Crystal & System & Method & Remark & ZPE-uncorrected reaction energy (electronic energies only) [eV] & Reaction Gibbs energy at 200 °C with all gaseous species at partial pressures of 1 bar [eV] & Reaction Gibbs energy at 300 °C with all gaseous species at partial pressures of 1 bar [eV] & Reaction Gibbs energy at 400 °C with all gaseous species at partial pressures of 1 bar [eV] \\
\hline
reaction 2 Ni(iPr-amd)2(g) + 7 Al(CH3)3(g) → Ni2Al3(s) + 4 Al(iPr-amd)(CH3)2(g) + 13/3 CH3CCH(g) + 65/6 H2(g) & iPr-amd: N,N'-diisopropylacetamidinate & rev-vdW-DF2 & this method missed its lab check, putting depositions too far uphill & 0.48 & -6.06 & -7.06 & -8.08 \\
reaction CoCp(CO)2(g) + 9/2 chd(g) → Co(s) + 9/2 C6H6(g) + 5/2 C2H4(g) + 2 CO(g) + 2 H2(g) & chd: 1,3-cyclohexadiene & r2SCAN+rVV10//rev-vdW-DF2 & this method missed its lab check, putting depositions too far uphill & 0.88 & -3.29 & -4.02 & -4.76 \\
reaction 2 Co(EtCp)2(g) + SiHCl3(g) → Co2Si(s) + 11/3 cyclo[C(CHCH3)CHCHCHCH](g) + 7/6 C2H4(g) + 3 HCl(g) & - & RPBE//rev-vdW-DF2 & this method missed its lab check, putting depositions too far uphill & 3.77 & -0.31 & -1.07 & -1.82 \\
reaction Ru(acac)3(g) + BH3(g) → Ru(s) + BH2OC(CH3)(CHC(CH3)(O))(g) + 1/5 CHCCHCO(g) + 2.433 CH3CHCH2(g) + 19/10 CO2(g) & acac: acetylacetonate & optB88-vdW//rev-vdW-DF2 & this method missed its lab check, putting depositions too far uphill & -0.88 & -3.81 & -4.39 & -4.96 \\